Calculated properties

* monoclinic gallia, Hf-for-Ga substitution next to a Zn-for-Ga substitution, charge 0, on the Ga site with 6 O at 1.94 to 2.07 Å, atom: O with 1 Ga at 1.83 Å, 1 Hf at 1.97 Å and 1 Zn at 2.09 Å, 2.0 Å from the defect: PBEsol ΔSCF on r2SCAN geometries (remark: such values missed their lab check) core-level O 1s binding-energy shift (relative to the same site in the perfect crystal) -0.05 eV, core-level O 1s binding-energy shift (relative to the mean over O's sites in the perfect crystal) -0.27 eV
* HfO$_{2}$($\bar{1}$11) (monoclinic, hydroxylated, 2.3 terminal OH nm⁻² + 2.3 bridging OH nm⁻²), O atom (in C5H13O2Si; bonded to C and Si, and to Hf of the surface; one of 2 alike) of the adsorbed product of the step O-H* + Si(nPr)(OMe)3 → O-Si(nPr)(OMe)2* + MeOH, θ = 0.76 nm⁻²: PBEsol ΔSCF on r2SCAN+rVV10 geometries (remark: not checked against measurements; the product may have lower forms) core-level O 1s binding-energy shift (relative to O bonded to C and Si in gaseous Si(nPr)(OMe)3) -0.49 eV
* amorphous indium gallium oxide with an atomic In:Ga ratio of 1:2, O atom (neighbours Ga at 1.88 Å (which has 5 O), Ga at 2.01 Å (6 O), In at 2.17 Å (6 O), In at 2.34 Å (6 O); 2.69 Å from the defect) at an O vacancy (charge +2; the missing O was bonded to 1 In and 2 Ga; nearest metals Ga at 2.1 Å, In at 2.1 Å, Ga at 2.2 Å, Ga at 2.6 Å and Ga at 3.4 Å): HSE06 ΔSCF on r2SCAN geometries (remark: not checked against measurements; a learned potential made the glass; without the cell's charged background, about 0.2 eV higher per unit of positive charge) core-level O 1s binding-energy shift (relative to its element's mean in the defect-free film) 0.27 eV
* amorphous phase of In-Ga-Zn-O with 3:1:1 cation stoichiometry, O atom (neighbours Ga at 1.86 Å (which has 4 O), Ga at 2.09 Å (4 O), In at 2.17 Å (6 O), In at 2.33 Å (6 O); 2.36 Å from the defect) at an O vacancy (charge 0; the missing O was bonded to 1 In and 2 Ga; nearest metals In at 1.5 Å, Ga at 1.6 Å, Ga at 2.4 Å, Zn at 2.7 Å and In at 3.4 Å): r2SCAN ΔSCF (remark: not checked against measurements; a learned potential made the glass) core-level O 1s binding-energy shift (relative to its element's mean in the defect-free film) 0.54 eV
* N-incorporated SiO$_{2}$ on the polar surfaces of 4H-SiC, O atom (bonded to 1 C at 1.42 Å and 1 Si at 1.62 Å with an angle of 138°; 3.0 Å from the defect's centre; 0.6 Å into the amorphous SiO2 from the interface at the C face (000-1) of 4H-SiC) at interstitial H (charge +1; 0.2 Å into the amorphous SiO2 from the interface at the C face (000-1) of 4H-SiC) in a stack: HSE06 ΔSCF (remark: atoms' shifts narrowly missed their lab check; one small model of the interface) core-level O 1s binding-energy shift (relative to the same atom without the defect) 0.51 eV
* monoclinic HfO2(001) on amorphous SiO2, O atom (bonded to 3 Si at 1.79 to 1.80 Å; 4.9 Å from the defect's centre; 4.7 Å into the amorphous SiO2 from the interface) at an O vacancy (charge +2; 2.0 Å into the amorphous SiO2 from the interface) in a stack: r2SCAN ΔSCF on HSE06 geometries (remark: atoms' shifts narrowly missed their lab check; one small model of the interface; atoms move off their sites) core-level O 1s binding-energy shift (relative to the same atom without the defect) 3.06 eV
* amorphous indium zinc oxide with an atomic In:Zn ratio of 1:3, O atom (of a hydroxyl; neighbours Zn at 1.97 Å (which has 5 O), Zn at 2.00 Å (4 O), Zn at 2.02 Å (4 O); H at 1.000 Å; 1.0 Å from the defect) at interstitial H (charge -1; as a hydroxyl; nearest metals Zn at 2.2 Å, Zn at 2.4 Å, Zn at 2.5 Å, Zn at 2.5 Å and Zn at 2.6 Å): r2SCAN ΔSCF (remark: a learned potential made the glass; it may ionize in a larger cell; metals trap two of the electrons, and in HSE06 such forms are almost never as stable as charge +1; without the cell's charged background, about 0.2 eV higher per unit of positive charge) core-level O 1s binding-energy shift (relative to its element's mean in the defect-free film) 1.07 eV
* amorphous In$_{3}$GaZn$_{2}$O$_{8}$ capped with amorphous HfO$_{2}$, O atom (bonded to 2 Hf at 1.97 to 2.04 Å and 1 Zn at 2.08 Å; 2.5 Å from the defect's centre; 1.6 Å into the amorphous HfO2 from the interface) at interstitial O (charge -2; 0.7 Å into the amorphous HfO2 from the interface) in a stack: r2SCAN ΔSCF on HSE06 geometries (remark: atoms' shifts narrowly missed their lab check; one small model of the interface; includes a wider rearrangement of the stack) core-level O 1s binding-energy shift (relative to the mean line inside the amorphous HfO2 without the defect) -0.96 eV
* amorphous ZrO2 on amorphous Al2O3, O atom (bonded to 3 Zr at 2.06 to 2.15 Å; 2.4 Å from the defect's centre; 1.2 Å into the amorphous ZrO2 from the interface) at an O vacancy (charge 0; 0.9 Å into the amorphous Al2O3 from the interface) in a stack: r2SCAN ΔSCF on HSE06 geometries (remark: atoms' shifts narrowly missed their lab check; one small model of the interface; includes a wider rearrangement of the stack) core-level O 1s binding-energy shift (relative to the same atom without the defect) 0.53 eV
* amorphous Al$_{2}$O$_{3}$ capped with amorphous HfO$_{2}$, O atom (bonded to 2 Hf at 1.93 to 1.96 Å with an angle of 151°; 4.8 Å from the defect's centre; 4.7 Å into the amorphous HfO2 from the interface) at an O vacancy (charge 0; 0.5 Å into the amorphous HfO2 from the interface) in a stack: r2SCAN ΔSCF on HSE06 geometries (remark: atoms' shifts narrowly missed their lab check; one small model of the interface) core-level O 1s binding-energy shift (relative to the same atom without the defect) 0.16 eV
* O(2×1)/Mo(110) with threefold-hollow adsorption at θ_O = 0.5, O atom (in C13H17HfO; bonded to C and Hf, and to Mo of the surface) of reacted Hf(MeCp)2Me(OMe) (split into C13H17HfO (on Mo and O) and CH3 (on Mo)), θ = 0.55 nm⁻²: RPBE ΔSCF on r2SCAN+rVV10 geometries (remark: not checked against measurements; other products may be lower) core-level O 1s binding-energy shift (relative to O bonded to C and Hf in gaseous Hf(MeCp)2Me(OMe), after adding the adsorbate-free surface's work function) 0.09 eV
* amorphous indium zinc oxide with an atomic In:Zn ratio of 1:5, O atom (neighbours Zn at 1.92 Å (which has 4 O), Zn at 1.95 Å (3 O), Zn at 2.04 Å (4 O), Zn at 2.08 Å (4 O); 3.32 Å from the defect) at an O vacancy (charge 0; the missing O was bonded to 1 In and 3 Zn; nearest metals Zn at 1.7 Å, In at 1.8 Å, Zn at 2.1 Å, Zn at 2.2 Å and Zn at 3.2 Å): HSE06 ΔSCF on r2SCAN geometries (remark: not checked against measurements; a learned potential made the glass; includes a lasting rearrangement of the glass) core-level O 1s binding-energy shift (relative to its element's mean in the defect-free film) 0.58 eV
* amorphous SiO2 on amorphous InGaZnO4 (model 2), O atom (bonded to 2 Si at 1.63 to 1.64 Å with an angle of 126°; 2.7 Å from the defect's centre; 1.1 Å into the amorphous SiO2 from the interface) at an O vacancy with added N (charge -1; 1.7 Å into the amorphous SiO2 from the interface) in a stack: r2SCAN ΔSCF on HSE06 geometries (remark: atoms' shifts narrowly missed their lab check; one small model of the interface) core-level O 1s binding-energy shift (relative to the same atom without the defect) -0.57 eV
* Co(0001) (clean surface), O atom (bonded to H and O, and to Co of the surface) of intact adsorbed H2O2, θ = 1.19 nm⁻²: RPBE ΔSCF on r2SCAN+rVV10 geometries (remark: not checked against measurements; at best metastable, as a reacted form is lower) core-level O 1s binding-energy shift (relative to O bonded to H and O in gaseous H2O2, after adding the adsorbate-free surface's work function) -3.28 eV
* anatase TiO2 (space group I41/amd), Al on Ti's site next to Y on Ti's site, charge 0, atom: O with 1 O at 1.50 Å, 1 Al at 1.90 Å, 1 Ti at 2.13 Å and 1 Y at 2.28 Å, 1.9 Å from the defect: PBEsol ΔSCF on r2SCAN geometries (remark: such values missed their lab check; less sure, as charge may have moved towards the hole) core-level O 1s binding-energy shift (relative to the perfect crystal) 2.62 eV
* Si$_{4}$O$_{5}$N$_{2}$-on-silicon system with (001) substrate orientation, O atom (bonded to 3 Si at 1.75 to 1.92 Å; 4.7 Å from the defect's centre; 0.7 Å into the amorphous Si4O5N2 from the interface) at an N vacancy (charge +1; 1.6 Å into the amorphous Si4O5N2 from the interface) in a stack: PBEsol ΔSCF on HSE06 geometries (remark: atoms' shifts narrowly missed their lab check; one small model of the interface) core-level O 1s binding-energy shift (relative to the same atom without the defect) 1.84 eV, initial-state part of the O 1s shift (relative to the same atom without the defect) 2.30 eV, final-state (screening) part of the O 1s shift (relative to the same atom without the defect) -0.46 eV
* SiO$_{2}$-on-silicon system with (001) substrate orientation, O atom (bonded to 2 Si at 1.62 Å with an angle of 128°; 3.6 Å from the defect's centre; 2.8 Å into the amorphous SiO2 from the interface) at a Si dangling bond (backed by three Si, a model of the Pb1 centre) with Al in place of the Si (charge 0; 0.8 Å into the Si from the interface) in a stack: HSE06 ΔSCF (remark: atoms' shifts narrowly missed their lab check; one small model of the interface) core-level O 1s binding-energy shift (relative to the mean line inside the amorphous SiO2 without the defect) -0.15 eV
* amorphous In$_{3}$GaZn$_{2}$O$_{8}$ capped with amorphous Al$_{2}$O$_{3}$, O atom (bonded to 3 Al at 1.78 to 1.94 Å; 2.2 Å from the defect's centre; 5.3 Å into the amorphous Al2O3 from the other interface) at an O vacancy (charge +2; 5.2 Å into the amorphous Al2O3 from the interface) in a stack: r2SCAN ΔSCF on HSE06 geometries (remark: atoms' shifts narrowly missed their lab check; one small model of the interface; includes a wider rearrangement of the stack) core-level O 1s binding-energy shift (relative to the mean line inside the amorphous Al2O3 without the defect) 1.14 eV
* amorphous gallium zinc oxide with an atomic Ga:Zn ratio of 2:1, O atom (of a hydroxyl; neighbours Ga at 1.89 Å (which has 4 O), Zn at 2.03 Å (4 O), Zn at 2.35 Å (3 O); H at 1.002 Å; 1.0 Å from the defect) at interstitial H (charge -1; as a hydroxyl; nearest metals Ga at 2.5 Å, Zn at 2.5 Å, Zn at 2.5 Å, Zn at 2.6 Å and Ga at 2.7 Å): LAK ΔSCF on r2SCAN geometries (remark: a learned potential made the glass; metals trap two of the electrons; includes a lasting rearrangement of the glass; without the cell's charged background, about 0.2 eV higher per unit of positive charge) core-level O 1s binding-energy shift (relative to its element's mean in the defect-free film) 1.46 eV
* amorphous In-Ga oxide (In:Ga = 2:1), O atom (neighbours Ga at 1.97 Å (which has 4 O), Ga at 2.10 Å (5 O), In at 2.12 Å (6 O), In at 2.23 Å (7 O); 1.89 Å from the defect) at an O vacancy (charge +2; the missing O was bonded to 2 In and 1 Ga; nearest metals Ga at 2.0 Å, In at 2.3 Å, In at 2.5 Å, Ga at 2.7 Å and In at 3.0 Å): LAK ΔSCF on r2SCAN geometries (remark: not checked against measurements; a learned potential made the glass; without the cell's charged background, about 0.2 eV higher per unit of positive charge) core-level O 1s binding-energy shift (relative to its element's mean in the defect-free film) 0.77 eV
* amorphous Ta$_{2}$O$_{5}$ capacitor with TiN(001) electrodes and 5.2 excess O atoms per nm², O atom (bonded to 2 Ta at 1.90 to 2.05 Å with an angle of 130°; 1.8 Å from the defect's centre; 3.2 Å into the amorphous Ta2O5 from the electrode's outer plane) at an O vacancy (1.9 Å into the amorphous Ta2O5 from the electrode's outer plane) in a stack: r2SCAN ΔSCF (remark: atoms' shifts narrowly missed their lab check; one small model of the interface; a lower structure may be missing) core-level O 1s binding-energy shift (relative to the same atom without the defect) 0.54 eV
* A-lanthanum(III) oxide, Hf-for-La substitution next to a Si-for-La substitution, charge +2, atom: O with 1 Si at 1.68 Å, 1 Hf at 2.17 Å and 2 La at 2.55 Å, 1.7 Å from the defect: HSE06 ΔSCF on r2SCAN geometries (remark: such values missed their lab check) core-level O 1s binding-energy shift (relative to the same site in the perfect crystal) 1.73 eV, core-level O 1s binding-energy shift (relative to the mean over O's sites in the perfect crystal) 1.86 eV
* a-HfO$_{2}$ on monolayer MoS$_{2}$, O atom (bonded to 1 O at 1.46 Å and 3 Hf at 2.09 to 2.29 Å; 1.5 Å from the defect's centre; 2.4 Å into the amorphous HfO2 from the interface) at an O dangling bond (backed by three Hf) (charge +1; 1.5 Å into the amorphous HfO2 from the interface) in a stack: r2SCAN ΔSCF on HSE06+D3(BJ) geometries (remark: atoms' shifts narrowly missed their lab check; one small model of the interface; the defect has rebonded away from its first site) core-level O 1s binding-energy shift (relative to the same atom without the defect) 3.26 eV
* amorphous gallium zinc oxide with an atomic Ga:Zn ratio of 5:1, O atom (neighbours Ga at 1.87 Å (which has 4 O), Ga at 1.88 Å (5 O), Ga at 1.89 Å (4 O); 2.45 Å from the defect) at an O vacancy (charge 0; the missing O was bonded to 2 Ga and 1 Zn; nearest metals Ga at 1.3 Å, Zn at 1.8 Å, Ga at 2.4 Å, Ga at 2.9 Å and Zn at 3.5 Å): r2SCAN ΔSCF (remark: not checked against measurements; a learned potential made the glass) core-level O 1s binding-energy shift (relative to its element's mean in the defect-free film) 0.34 eV
* amorphous phase of In-Ga-Zn-O with 1:3:6 cation stoichiometry, O atom (of those within 4 Å) whose 1s level changes most at an O vacancy holding one H (charge -1; with two electrons trapped on metals): r2SCAN ΔSCF (remark: not checked against measurements; a learned potential made the glass; without the cell's charged background, about 0.2 eV higher per unit of positive charge; some sites may ionize in a larger cell; some sites aren't minima in HSE06; some sites include a lasting rearrangement of the glass; most sites are probably less stable than at charge +1) core-level O 1s binding-energy shift (relative to its element's mean in the defect-free film, mean over the 3 sites where it's bonded to 1 In, 1 Ga and 2 Zn) -0.56 eV, core-level O 1s binding-energy shift (relative to its element's mean in the defect-free film, mean over the 5 sites where it's bonded to 4 Zn) -0.58 eV
* sapphire (aluminium oxide), La-for-Al substitution next to a Zn-for-Al substitution, charge -1, atom: O with 2 Al at 1.78 to 1.88 Å, 1 Zn at 2.07 Å and 1 La at 2.12 Å, 2.1 Å from the defect: HSE06 ΔSCF on r2SCAN geometries (remark: such values missed their lab check) core-level O 1s binding-energy shift (relative to the perfect crystal) -1.48 eV
* amorphous phase of In-Ga-Zn-O with 3:2:1 cation stoichiometry, O atom (neighbours Ga at 1.91 Å (which has 3 O), Ga at 2.06 Å (6 O), In at 2.16 Å (4 O), In at 2.29 Å (6 O); 3.27 Å from the defect) at an O vacancy holding one H (charge -1; as H on metal; the missing O was bonded to 1 In, 2 Ga and 1 Zn; nearest metals Ga at 1.8 Å, In at 1.9 Å, Ga at 2.3 Å, Zn at 2.3 Å and Ga at 3.5 Å): LAK ΔSCF on r2SCAN geometries (remark: not checked against measurements; a learned potential made the glass; metals trap two of the electrons, and in HSE06 such forms are almost never as stable as charge +1; without the cell's charged background, about 0.2 eV higher per unit of positive charge) core-level O 1s binding-energy shift (relative to its element's mean in the defect-free film) 0.08 eV
* amorphous phase of In-Ga-Zn-O with 5:1:6 cation stoichiometry, O atom (neighbours Zn at 2.01 Å (which has 5 O), Zn at 2.02 Å (4 O), Zn at 2.12 Å (4 O), In at 2.21 Å (5 O)), undefected host, quenched structure no. 7: r2SCAN ΔSCF (remark: not checked against measurements; a learned potential made the glass) core-level O 1s binding-energy shift (relative to its element's mean in the defect-free film) -0.18 eV
* HfO$_{2}$/SiO$_{2}$ on (001) Si$_{0.75}$Ge$_{0.25}$ coherently strained to silicon, O atom (bonded to 2 Si at 1.61 to 1.63 Å with an angle of 147°; 2.5 Å from the defect's centre; 1.0 Å into the amorphous SiO2 from the Si0.75Ge0.25/SiO2 interface at the channel's upper face) at an O vacancy with added F (charge +1; at the Si0.75Ge0.25/SiO2 interface at the channel's upper face) in a stack: PBEsol ΔSCF on HSE06 geometries (remark: atoms' shifts narrowly missed their lab check; one small model of the interface; the alloy is an ordered stand-in) core-level O 1s binding-energy shift (relative to the mean line inside the amorphous SiO2 on the channel's upper face without the defect) 0.07 eV, initial-state part of the O 1s shift (relative to the mean line inside the amorphous SiO2 on the channel's upper face without the defect) 0.65 eV, final-state (screening) part of the O 1s shift (relative to the mean line inside the amorphous SiO2 on the channel's upper face without the defect) -0.58 eV
* amorphous InGaZnO$_{4}$ capped with amorphous Al$_{2}$O$_{3}$, O atom (bonded to 1 Al at 1.77 Å, 1 Ga at 1.94 Å and 1 In at 2.19 Å; 2.3 Å from the defect's centre; 0.2 Å into the amorphous InGaZnO4 from the interface) at an O vacancy (charge 0; 0.2 Å into the amorphous InGaZnO4 from the interface) in a stack: HSE06 ΔSCF (remark: atoms' shifts narrowly missed their lab check; one small model of the interface) core-level O 1s binding-energy shift (relative to the same atom without the defect) -0.14 eV
* antiferrodistortive strontium titanium oxide, Pd-for-Ti substitution, charge 0, atom: O with 1 Ti at 1.94 Å, 1 Pd at 1.98 Å and 4 Sr at 2.65 to 2.86 Å, 2.0 Å from the defect: HSE06 ΔSCF on r2SCAN geometries (remark: such values missed their lab check) core-level O 1s binding-energy shift (relative to the same site in the perfect crystal) 0.27 eV, core-level O 1s binding-energy shift (relative to the mean over O's sites in the perfect crystal) 0.26 eV
* amorphous phase of In-Ga-Zn-O with 1:1:2 cation stoichiometry, O atom (neighbours Zn at 1.91 Å (which has 4 O), Zn at 1.93 Å (4 O), In at 2.06 Å (5 O)), undefected host, quenched structure no. 7: r2SCAN ΔSCF (remark: not checked against measurements; a learned potential made the glass) core-level O 1s binding-energy shift (relative to its element's mean in the defect-free film) -0.39 eV